First-principles data

formula & system & method & length of the newly formed H-Si bond in the product [angstrom] & length of the newly formed N-Si bond in the product [angstrom] \\
\hline
Si(001) 2×1 surface without co-adsorbates & reaction NH2* → NH* + H* (decomposition of an adsorbed fragment; the group's H moves to a surface Si atom that is two bonds from its site, and its N atom bonds to a surface Si atom that is bonded to its site) at the two atoms of one dimer (Si-NH2 and Si-H), 2.36 nm² simulation cell & r2SCAN+rVV10 & 1.50 & 1.75 \\